Within DFT-r2SCAN, stannite Ag2CoSnS4 is found to have a cell volume per atom of 22.4 Å³ per atom.

CrSi in P213 (+3% biaxial strain in the (111) plane) was studied in LAK (remark: doubtful: the average over energy may be far from the value at the Fermi level itself, and can even change the other way), where its density of states N(E) averaged over approximately EF ± 0.2 eV equals 0.958 states/eV per atom.

FeCu7 in Fm-3m was studied in DFT-PBEsol (remark: not the ground state), where its frequency of the lowest Γ-point optical mode (negative values denote imaginary frequencies) equals 117.2 cm⁻¹.

Fe4Co3Pt2 in Imm2 was studied in DFT-r2SCAN, where its density of states N(E) averaged over approximately EF ± 0.2 eV equals 0.507 states/eV per atom, its spin polarization near the Fermi level equals -49.00 % and its highest spin moment of any atom equals 3.144 μB.

Cu3AgAl4O8 in R-3m was studied in DFT-PBEsol, where its shear modulus (VRH average) equals 78.42 GPa, its polycrystalline Young's modulus (Hill) equals 205.2 GPa, its elastic stiffness c11 equals 297.8 GPa, its elastic stiffness c12 equals 78.82 GPa and its elastic stiffness c13 equals 90.18 GPa.

dititanium carbide in P-3m1 was studied in DFT-HSE06, where its density of states N(E) averaged over approximately EF ± 0.2 eV equals 0.429 states/eV per atom, its average vF equals 3.923 10⁵ m/s, its shear modulus (VRH average) equals 75.26 GPa, its polycrystalline Young's modulus (Hill) equals 194.2 GPa, its elastic stiffness c11 equals 391.8 GPa and its elastic stiffness c12 equals 72.60 GPa.

Within PBEsol+SOC, U2TlSe6 in Immm is found to have a total magnetic moment per atom of 0.30 Bohr magnetons per atom.

Within rVV10, C6H8N3O5Re in P-1 is found to have a shear modulus (VRH average) of 6.96 GPa, a polycrystalline Young's modulus (Hill) of 18.14 GPa and a Poisson's ratio (Voigt–Reuss–Hill average) of 0.303.

Within rVV10, C4H5NO4Se in P-1 (on the lattice of C4H5NO4S) (remark: doubtful) is found to have a CBM effective mass of 1.76 m_0.

A 2D sheet of ordered Hf0.8Zr0.2Se2 (+0.75% biaxial strain in its plane) was studied in DFT-PBEsol, where its hole effective mass (harmonic mean over directions) equals 0.167 m_0, its E_strain equals 1.142 meV per atom and its avg. in-plane σ2D (tension > 0) equals 0.611 N/m.

Ca3Au2AgIn3 in P-62m was studied in PET-OMAD-S (machine-learned potential), where its frequency of the lowest Γ-point optical mode (negative values denote imaginary frequencies) equals 63.69 cm⁻¹.

Within DFT-PBEsol, LiTiRhPb in F-43m (on the lattice of LiZrRhPb) is found to have a compression modulus of 88 GPa.